Computed values

Compound	System	Theory	Density of states within about 0.4 eV of the Fermi level [states/eV per atom]
fluorite-type PtIn2	Ta on the In site (TaIn), 1-in-16 replacement	optB88-vdW	0.478